Calculated properties

formula  system  theory  remark  IR intensity per cell with the field normal to the surface [km/mol]
β-Si3N4(0001) with 6.0 NH2 and 6.0 NH per nm²  band of the bend of NH bonded to two Si (mixed with the rock of BH2 bonded to B and N; the 3rd highest in wavenumber of 3 such; one mode per cell) at the reacting site after the step N-H* + B2H6 → N-B2H5* + H2, 1.5 nm² cell  r²SCAN+rVV10  not checked against measurements; the product may have lower forms  6.4